First-principles data

H3 Na3 O2 (#44)
functional: r2SCAN meta-GGA
theoretical density: 1.98 g/cc
E$_{coh}$ per atom: 3.10 eV/atom

Ba2NiPdO6 (P-3m1)
functional: r²SCAN+U
theoretical density: 6.32 g/cc
energy above the convex hull of competing phases: 14 meV atom⁻¹

Al1 O1 Sc3 (#221)
functional: r2SCAN meta-GGA
theoretical density: 3.54 g/cc
energy above the convex hull of competing phases: -39 meV atom⁻¹
E$_{coh}$ per atom: 5.27 eV/atom
total DOS at the Fermi energy: 0.64 per eV per atom

B6 Cr1 La1 V1 (#44)
functional: r2SCAN meta-GGA
theoretical density: 5.74 g/cc
energy above the convex hull of competing phases: 43 meV atom⁻¹
E$_{coh}$ per atom: 6.07 eV/atom
total DOS at the Fermi energy: 0.40 per eV per atom

Nb2 O13 Ti4 (#15)
functional: r2SCAN meta-GGA
theoretical density: 4.66 g/cc
energy above the convex hull of competing phases: 20 meV atom⁻¹
E$_{coh}$ per atom: 6.75 eV/atom

Ge1 Mo1 Sc1 (#129)
functional: DFT (PBEsol)
theoretical density: 6.85 g/cc
total DOS at the Fermi energy: 0.69 per eV per atom

rock-salt ScSb (Fm-3m)
functional: r²SCAN+rVV10
theoretical density: 5.50 g/cc
energy above the convex hull of competing phases: -198 meV atom⁻¹
E$_{coh}$ per atom: 4.64 eV/atom
total DOS at the Fermi energy: 0.15 per eV per atom
experiment: cohesive energy 774 kJ/mol, or 4.01 eV per atom (heats of formation)

Hf4TeSe (P-6m2)
functional: r2SCAN meta-GGA
theoretical density: 11.50 g/cc
energy above the convex hull of competing phases: 49 meV atom⁻¹
E$_{coh}$ per atom: 5.75 eV/atom
total DOS at the Fermi energy: 0.28 per eV per atom

As1 Ga1 Pd5 (#123)
functional: r2SCAN meta-GGA
theoretical density: 10.42 g/cc
energy above the convex hull of competing phases: -17 meV atom⁻¹
E$_{coh}$ per atom: 4.25 eV/atom
total DOS at the Fermi energy: 0.12 per eV per atom

ZrOF$_2$·3H$_2$O (#63)
functional: r²SCAN+rVV10
theoretical density: 2.75 g/cc
energy above the convex hull of competing phases: 55 meV atom⁻¹
E$_{coh}$ per atom: 4.47 eV/atom

chalcopyrite MgSiN2 (I-42d)
functional: r2SCAN meta-GGA
theoretical density: 3.16 g/cc
energy above the convex hull of competing phases: 33 meV atom⁻¹
E$_{coh}$ per atom: 5.33 eV/atom
experiment: MgSiN2 (Pna21): density 3.12 g/cm³ (X-ray density, X-ray powder diffraction)

lithium fluorosulfate (#12)
functional: r²SCAN+rVV10
theoretical density: 2.41 g/cc
energy above the convex hull of competing phases: -33 meV atom⁻¹
E$_{coh}$ per atom: 4.31 eV/atom

Bi2CdS4 (Fd-3m)
functional: DFT (PBE)
theoretical density: 5.67 g/cc
energy above the convex hull of competing phases: 18 meV atom⁻¹
E$_{coh}$ per atom: 3.00 eV/atom

Cu1 Sn1 Th1 (#187)
functional: r2SCAN meta-GGA
theoretical density: 9.63 g/cc
E$_{coh}$ per atom: 4.87 eV/atom

Na3 Tl4 Tm1 (#119)
functional: r2SCAN meta-GGA
theoretical density: 8.52 g/cc
total DOS at the Fermi energy: 0.397 per eV per atom

Be1 C1 Th1 (#194)
functional: r²SCAN+rVV10
theoretical density: 10.34 g/cc
energy above the convex hull of competing phases: 71 meV atom⁻¹
E$_{coh}$ per atom: 6.26 eV/atom
total DOS at the Fermi energy: 0.18 per eV per atom

Au1 K1 Se2 (#127)
functional: r²SCAN+rVV10
theoretical density: 6.09 g/cc
energy above the convex hull of competing phases: -54 meV atom⁻¹
E$_{coh}$ per atom: 3.22 eV/atom

In2 N4 Sn1 Zn1 (#121)
functional: r2SCAN meta-GGA
theoretical density: 6.71 g/cc
E$_{coh}$ per atom: 3.66 eV/atom

Ca5Tl4F2 (I4/mmm)
functional: r²SCAN+rVV10
theoretical density: 6.59 g/cc
energy above the convex hull of competing phases: 24 meV atom⁻¹
E$_{coh}$ per atom: 3.56 eV/atom
total DOS at the Fermi energy: 0.33 per eV per atom

As1 Ni1 P1 (#9)
functional: r²SCAN+rVV10
theoretical density: 5.71 g/cc
energy above the convex hull of competing phases: 94 meV atom⁻¹
E$_{coh}$ per atom: 4.12 eV/atom

O3-NaScO2 (R-3m)
functional: r²SCAN+rVV10
theoretical density: 3.60 g/cc
energy above the convex hull of competing phases: -199 meV atom⁻¹
E$_{coh}$ per atom: 5.92 eV/atom

Al4 Li4 Si3 (#71)
functional: DFT (PBEsol)
theoretical density: 2.11 g/cc
total DOS at the Fermi energy: 0.32 per eV per atom

PbO (C2/c)
functional: r²SCAN+rVV10
theoretical density: 9.72 g/cc
energy above the convex hull of competing phases: 15 meV atom⁻¹
E$_{coh}$ per atom: 4.23 eV/atom
experiment: PbO (phase not stated): density 9.53 g/cm³ (specific gravity; yellow lead oxide, sold as litharge), cohesive energy 662 kJ/mol (heats of formation)

B2 Li2 Se3 Te1 (#5)
functional: r2SCAN meta-GGA
theoretical density: 4.35 g/cc
energy above the convex hull of competing phases: 102 meV atom⁻¹
E$_{coh}$ per atom: 3.73 eV/atom

Li1 Mo1 O6 Ta1 (#146)
functional: r2SCAN meta-GGA
theoretical density: 6.06 g/cc
energy above the convex hull of competing phases: 41 meV atom⁻¹
E$_{coh}$ per atom: 6.11 eV/atom

In1 Nb1 Pd2 (#225)
functional: r2SCAN meta-GGA
theoretical density: 10.30 g/cc
E$_{coh}$ per atom: 4.60 eV/atom
total DOS at the Fermi energy: 0.52 per eV per atom

Cs2 F6 Li1 Y1 (#225)
functional: r2SCAN meta-GGA
theoretical density: 4.64 g/cc
energy above the convex hull of competing phases: 31 meV atom⁻¹
E$_{coh}$ per atom: 4.82 eV/atom

K3Pd2AuH7 (Pmmm)
functional: r²SCAN+rVV10
theoretical density: 5.08 g/cc
E$_{coh}$ per atom: 2.69 eV/atom
total DOS at the Fermi energy: 0.099 per eV per atom

HfMnAs (Pnma)
functional: r2SCAN meta-GGA
theoretical density: 10.71 g/cc
E$_{coh}$ per atom: 4.92 eV/atom
total DOS at the Fermi energy: 0.56 per eV per atom

Ca1 Pt1 Sr1 (#62)
functional: DFT (PBEsol)
theoretical density: 6.53 g/cc
total DOS at the Fermi energy: 0.29 per eV per atom

Bi1 Na2 Sn1 (#123)
functional: r²SCAN+rVV10
theoretical density: 5.82 g/cc
energy above the convex hull of competing phases: 57 meV atom⁻¹
E$_{coh}$ per atom: 2.36 eV/atom
total DOS at the Fermi energy: 0.40 per eV per atom

Al1 Ru2 Si1 (#225)
functional: r2SCAN meta-GGA
theoretical density: 8.45 g/cc
energy above the convex hull of competing phases: 9 meV atom⁻¹
E$_{coh}$ per atom: 5.97 eV/atom
total DOS at the Fermi energy: 0.40 per eV per atom